Calculated properties

SrLa$_2$Sn$_2$ (space group P4/mbm, No. 127), point defect In$_{Sn}$, 1 in 12 by DFT-r2SCAN -> DOS within ~0.4 eV of E$_F$ 0.700 states/eV per atom
FePt$_9$Ga$_2$ (space group P4/mmm, No. 123) by DFT-PBEsol (remark: not the ground state) -> DOS within ~0.4 eV of E$_F$ 0.703 states/eV per atom, spin polarization P close to the Fermi level -1.30 %, maximum site-projected spin moment 3.369 μB
Ir3Rh3Al8 (space group Pm) by r²SCAN+rVV10 -> DOS within ~0.4 eV of E$_F$ 0.387 states/eV per atom
Ca$_5$Li (space group P$\bar{1}$, No. 2) by r²SCAN+SOC (remark: doubtful) -> DOS within ~0.4 eV of E$_F$ 1.086 states/eV per atom
CaRhSb2 (space group R3m), Cd substituting for Sb (site 2 of 2), 1 in 16 by DFT-PBEsol -> DOS within ~0.4 eV of E$_F$ 0.452 states/eV per atom
Ba$_2$Cu$_6$P$_3$ (space group P$\bar{6}$2m, No. 189) by DFT (LDA) -> DOS within ~0.4 eV of E$_F$ 0.260 states/eV per atom
Zr$_8$Al$_4$CN$_3$ (space group P$\bar{3}$m1, No. 164) by DFT-HSE06 -> DOS within ~0.4 eV of E$_F$ 0.300 states/eV per atom
Zr$_3$TiRh$_4$ (space group P4/mmm, No. 123), point defect Hf$_{Zr}$ (12-fold site), 1 in 12 by DFT-PBEsol -> DOS within ~0.4 eV of E$_F$ 0.986 states/eV per atom
WReSSe$_3$ (space group Pmn2$_1$, No. 31) by r²SCAN+rVV10+SOC -> DOS within ~0.4 eV of E$_F$ 0.446 states/eV per atom
WIrRh2 (space group Amm2), Mo substituting for W (site 2 of 2), 1 in 8 by DFT-r2SCAN -> DOS within ~0.4 eV of E$_F$ 0.661 states/eV per atom
Sc$_3$CoGa$_3$Ge$_2$ (space group P31m, No. 157) by revTPSS -> DOS within ~0.4 eV of E$_F$ 0.356 states/eV per atom
BaScV$_2$O$_8$ (space group P$\bar{3}$m1, No. 164) by DFT-HSE06 -> DOS within ~0.4 eV of E$_F$ 0.220 states/eV per atom, spin polarization P close to the Fermi level -86.57 %, maximum site-projected spin moment 0.185 μB
SrMg6Al2 (space group P4/mmm) by MS-B86bl -> DOS within ~0.4 eV of E$_F$ 0.401 states/eV per atom
Sr$_2$Au$_4$CuSi$_3$ (space group P$\bar{4}$m2, No. 115) by BLYP -> DOS within ~0.4 eV of E$_F$ 0.350 states/eV per atom
TiNbAlN (space group P-6m2) by DFT-r2SCAN -> DOS within ~0.4 eV of E$_F$ 0.429 states/eV per atom
cubic BaFeO3 (space group Pm-3m), Sb substituting for Fe, 1 in 7 by r²SCAN+rVV10 -> DOS within ~0.4 eV of E$_F$ 0.120 states/eV per atom, spin polarization P close to the Fermi level 55.13 %, total magnetization of the cell 25 μB, maximum site-projected spin moment 3.425 μB